{"formula": "(101) surface of α-cristobalite SiO2 with 4.9 Q³ silanols/nm²", "case": "band of the rock of CH3 bonded to Si (mixed with the antisymmetric Si-C stretch of CH3 bonded to Si; the 3rd highest in wavenumber of 3 such; 2 modes per cell) at the reacting site before the step O-SiMe3* + AlMe2(OiPr) → O-AlMe(OiPr)* + SiMe4 (earlier: SiMe3(NMe2) binds at O-H and loses NMe2 as HNMe2), cell area 1.6 nm²", "xc": "DFT-PBEsol", "remark": "not checked against measurements; rough, from few k-points", "integrated IR absorption intensity per cell, summed over both in-plane polarisations [km/mol]": 35}